Calculations on tetragonal ordered ZnSe0.5Te0.5 (space group I-42d) with HSE yield a calculated band gap of 2.14 eV. When ZnSe0.5Te0.5 (alloy, F-43m) is measured, the band gap is 2.3 eV.

Calculations on Cr(V) in tetragonal BaV2P2 (space group I4/mmm) (1/10 substitution) with r²SCAN yield a density of states within about 0.4 eV of the Fermi level of 0.638 states/eV per atom.

Calculations on a rhombohedral InBiTe2(11-20) slab (space group R3m) (film thickness 13.1 Å) with r²SCAN yield a surface energy of 0.26 J/m².

With r²SCAN, we obtain for a tetragonal Rb2VF2Br4(100) slab (space group I4/mmm) (film thickness 11.2 Å) a surface energy of 0.14 J/m².